Simulation summary

When In_Sb in SnPt5Sb (P4/mmm) (1 in 4) is calculated with HSE06 hybrid DFT (remark: doubtful: it includes the strain energy of another functional's geometry), the substitution energy is -0.2 eV.